Computed values

Compound	Symmetry	Method	Result
TlFe2SnCl8	P1	r2SCAN+U+rVV10	average QTAIM atomic volume of Tl 31.4 Å³; average QTAIM atomic volume of Fe 11.8 Å³; average QTAIM atomic volume of Sn 26.1 Å³; average QTAIM atomic volume of Cl 31.4 Å³
Ba2LaGaTe5	P-1	r2SCAN+rVV10	average QTAIM atomic volume of Ba 29.0 Å³; average QTAIM atomic volume of La 23.6 Å³; average QTAIM atomic volume of Ga 16.9 Å³; average QTAIM atomic volume of Te 46.3 Å³
K6Mn3Br14	P3	r2SCAN+U+rVV10	average QTAIM atomic volume of K 21.6 Å³; average QTAIM atomic volume of Mn 13.2 Å³; average QTAIM atomic volume of Br 41.4 Å³
tetragonal Ni1 Pd5 Zn4	P4/mmm	DFT (r2SCAN)	average QTAIM atomic volume of Ni 10.9 Å³; average QTAIM atomic volume of Pd 16.4 Å³; average QTAIM atomic volume of Zn 11.1 Å³
triclinic C1 F1 N5 O3 S5	P-1	r2SCAN+rVV10	average QTAIM atomic volume of C 4.0 Å³; average QTAIM atomic volume of N 14.6 Å³; average QTAIM atomic volume of S 15.5 Å³; average QTAIM atomic volume of O 17.4 Å³; average QTAIM atomic volume of F 14.9 Å³
CaNiGe2O6	C2/c	r2SCAN+U	average QTAIM atomic volume of Ca 11.7 Å³; average QTAIM atomic volume of Ni 8.9 Å³; average QTAIM atomic volume of Ge 7.8 Å³; average QTAIM atomic volume of O 13.6 Å³
triclinic As1 Te1	P-1	r2SCAN+rVV10	average QTAIM atomic volume of As 23.9 Å³; average QTAIM atomic volume of Te 38.5 Å³
YTe	P63/mmc	r2SCAN+rVV10	average QTAIM atomic volume of Y 17.3 Å³; average QTAIM atomic volume of Te 40.8 Å³
triclinic Cu1 In2 O8 Pu1	P-1	r2SCAN+U	average QTAIM atomic volume of Cu 9.6 Å³; average QTAIM atomic volume of In 12.0 Å³; average QTAIM atomic volume of Pu 13.0 Å³; average QTAIM atomic volume of O 13.2 Å³
cubic C1 Cr3 Mo3	Fd-3m	DFT (r2SCAN)	average QTAIM atomic volume of Mo 14.7 Å³; average QTAIM atomic volume of Cr 11.6 Å³; average QTAIM atomic volume of C 9.5 Å³
triclinic C1 La1 Ni1	P-1	DFT (r2SCAN)	average QTAIM atomic volume of La 22.0 Å³; average QTAIM atomic volume of Ni 18.2 Å³; average QTAIM atomic volume of C 12.7 Å³
melilite-type Ba2MgGe2O7	-	DFT (r2SCAN)	average QTAIM atomic volume of Ba 24.8 Å³; average QTAIM atomic volume of Mg 5.2 Å³; average QTAIM atomic volume of Ge 8.4 Å³; average QTAIM atomic volume of O 17.6 Å³
hexagonal Co1 La6 Zn2	P-62m	DFT (r2SCAN)	average QTAIM atomic volume of La 28.8 Å³; average QTAIM atomic volume of Co 22.1 Å³; average QTAIM atomic volume of Zn 30.0 Å³
Na3Sc3ZrS8	R-3m	DFT (r2SCAN)	average QTAIM atomic volume of Na 9.2 Å³; average QTAIM atomic volume of Sc 10.1 Å³; average QTAIM atomic volume of Zr 12.3 Å³; average QTAIM atomic volume of S 31.3 Å³
orthorhombic Ba4 Mo2 Na2 O11	Amm2	DFT (r2SCAN)	average QTAIM atomic volume of Na 8.2 Å³; average QTAIM atomic volume of Ba 23.7 Å³; average QTAIM atomic volume of Mo 9.1 Å³; average QTAIM atomic volume of O 15.1 Å³
orthorhombic Bi2 Ga2 Y5	Cmce	r2SCAN+rVV10	average QTAIM atomic volume of Y 18.0 Å³; average QTAIM atomic volume of Ga 33.4 Å³; average QTAIM atomic volume of Bi 44.3 Å³
orthorhombic Bi1 Nb2 Ti1	Cmcm	DFT (r2SCAN)	average QTAIM atomic volume of Ti 13.2 Å³; average QTAIM atomic volume of Nb 18.4 Å³; average QTAIM atomic volume of Bi 30.3 Å³
cubic Fe1 Mn1 Ni1 Si1	F-43m	DFT (r2SCAN)	average QTAIM atomic volume of Mn 9.7 Å³; average QTAIM atomic volume of Fe 11.2 Å³; average QTAIM atomic volume of Ni 11.5 Å³; average QTAIM atomic volume of Si 12.2 Å³
Sc2CrFe5B2	P4212	DFT (r2SCAN)	average QTAIM atomic volume of Sc 10.0 Å³; average QTAIM atomic volume of Cr 13.1 Å³; average QTAIM atomic volume of Fe 13.5 Å³; average QTAIM atomic volume of B 10.1 Å³
tetragonal Al1 Ca2 In8	P4/mmm	DFT (r2SCAN)	average QTAIM atomic volume of Ca 14.7 Å³; average QTAIM atomic volume of In 29.6 Å³; average QTAIM atomic volume of Al 16.5 Å³
tetragonal Ni1 Ti2 Zn1	P4mm	DFT (r2SCAN)	average QTAIM atomic volume of Ti 13.1 Å³; average QTAIM atomic volume of Ni 15.4 Å³; average QTAIM atomic volume of Zn 15.4 Å³
monoclinic Ba2 Mg1 Pd2	C2/m	DFT (r2SCAN)	average QTAIM atomic volume of Ba 30.8 Å³; average QTAIM atomic volume of Mg 9.7 Å³; average QTAIM atomic volume of Pd 37.3 Å³
orthorhombic Ga3 Ni1 Y1	Pnma	DFT (r2SCAN)	average QTAIM atomic volume of Y 16.2 Å³; average QTAIM atomic volume of Ni 14.6 Å³; average QTAIM atomic volume of Ga 18.2 Å³
PaSe2BrCl	P-1	r2SCAN+rVV10	average QTAIM atomic volume of Pa 19.7 Å³; average QTAIM atomic volume of Se 31.5 Å³; average QTAIM atomic volume of Br 35.8 Å³; average QTAIM atomic volume of Cl 29.9 Å³
orthorhombic magnesium oxide	Ibam	DFT (r2SCAN)	average QTAIM atomic volume of Mg 4.9 Å³; average QTAIM atomic volume of O 18.0 Å³
monoclinic Ag3 Sc2 Se6 Y1	C2/m	DFT (r2SCAN)	average QTAIM atomic volume of Ag 19.6 Å³; average QTAIM atomic volume of Y 15.0 Å³; average QTAIM atomic volume of Sc 11.0 Å³; average QTAIM atomic volume of Se 29.5 Å³
monoclinic Cs1 F6 Rb2 Tl3	C2/m	DFT (r2SCAN)	average QTAIM atomic volume of Cs 34.2 Å³; average QTAIM atomic volume of Rb 25.5 Å³; average QTAIM atomic volume of Tl 29.9 Å³; average QTAIM atomic volume of F 16.6 Å³
Na2SrThS4	P2/m	r2SCAN+rVV10	average QTAIM atomic volume of Na 9.7 Å³; average QTAIM atomic volume of Sr 18.2 Å³; average QTAIM atomic volume of Th 21.0 Å³; average QTAIM atomic volume of S 35.1 Å³
monoclinic ordered Rb1.5Na0.5AuAs	Pm	r2SCAN+rVV10	average QTAIM atomic volume of Rb 28.0 Å³; average QTAIM atomic volume of Na 12.6 Å³; average QTAIM atomic volume of Au 32.0 Å³; average QTAIM atomic volume of As 39.3 Å³
LiRaH3	Pm-3m	DFT (r2SCAN)	average QTAIM atomic volume of Li 3.6 Å³; average QTAIM atomic volume of Ra 29.0 Å³; average QTAIM atomic volume of H 12.3 Å³
tetragonal Ag2 Cu1	P4/nmm	DFT (r2SCAN)	average QTAIM atomic volume of Cu 12.2 Å³; average QTAIM atomic volume of Ag 16.9 Å³
orthorhombic C4H10AuO2PSe2	Iba2	r2SCAN+rVV10	average QTAIM atomic volume of Au 26.1 Å³; average QTAIM atomic volume of H 6.7 Å³; average QTAIM atomic volume of C 8.9 Å³; average QTAIM atomic volume of P 9.1 Å³; average QTAIM atomic volume of O 14.3 Å³; average QTAIM atomic volume of Se 33.5 Å³